We ran r2SCAN shifted to the HSE06 gap on RbCsCl<sub>2</sub>F<sub>8</sub> (I-4, no. 82) and found that its direct absorption onset at α = 1 μm⁻¹ is 5.51 eV, its calculated onset energy in excess of the band gap E<sub>g</sub> is 0.22 eV, its direct absorption onset at α = 10 μm⁻¹ is 5.97 eV, its direct absorption coefficient at 589 nm is 0.00 per μm and its ideal solar conversion efficiency of a 0.5 micron thick PV cell without phonon-assisted absorption is 0.0 %.